Calculated properties

Q: What does RPBE//r2SCAN+rVV10 give for the reaction CH3* + H* → CH4(g) (recombinative desorption) at two bonded surface atoms (Ga-CH3 and N-H) on otherwise clean GaN(10-10), with one Mg atom in the nearest like top site that isn't bonded to the site (1.32 nm² cell) (remark: r2SCAN+rVV10 missed its lab check on barriers)?
A: The ΔE‡ is 2.25 eV and the Ea,rev (from adsorbed products) is 1.20 eV.

Q: What does optB86b-vdW on r2SCAN geometries give for vacancy-mediated Y diffusion in Al1 C1 Ta2 in No. 194 (starting from an Y_Al–V_Al pair, whose minimum-energy arrangement puts Y on the Ta sublattice) (remark: the same calculation in r2SCAN missed its lab check; an upper bound)?
A: The activation energy of diffusion at a fixed vacancy concentration is 0.76 eV.